crystal & symmetry & case & theory & remark & result \\
\hline
TaN & P-62m & dissolved Ti, rich limits set by the pure elements or spontaneous vacancies, ignoring other compounds & PBEsol on r2SCAN geometries & the same calculation in r2SCAN missed its lab check; may not be converged with the cell's size; this route is in doubt & Q (V_Ta mechanism, equilibrium, Ta-rich, from the most stable site) 7.06 eV; Q (V_Ta mechanism, equilibrium, N-rich, from the most stable site) 4.37 eV \\
tantalum disilicide & P6_222, no. 180 & Ir solute, element-rich limits at μ_i = μ_i(pure element) or where a vacancy formation energy reaches zero, other compounds neglected & optB86b-vdW on r2SCAN geometries & the same calculation in r2SCAN missed its lab check; this route is in doubt & Q (V_Ta mechanism, equilibrium, Ta-rich, from the most stable site) 9.47 eV; Q (V_Ta mechanism, equilibrium, Si-rich, from the most stable site) 7.02 eV \\
ditantalum nitride & P-31m, no. 162 & Hf solute, element-rich limits at μ_i = μ_i(pure element) or where a vacancy formation energy reaches zero, other compounds neglected & optB86b-vdW on r2SCAN geometries & the same calculation in r2SCAN missed its lab check & Q (V_Ta mechanism, equilibrium, Ta-rich, from the most stable site) 6.22 eV; Q (V_Ta mechanism, equilibrium, N-rich, from the most stable site) 4.67 eV \\
tantalum carbide & Fm-3m, no. 225 & Be solute, element-rich limits at μ_i = μ_i(pure element) or where a vacancy formation energy reaches zero, other compounds neglected & RPBE on r2SCAN geometries & the same calculation in r2SCAN missed its lab check; this route is in doubt & Q (V_Ta mechanism, equilibrium, Ta-rich, from the most stable site) 6.94 eV; Q (V_Ta mechanism, equilibrium, C-rich, from the most stable site) 6.12 eV \\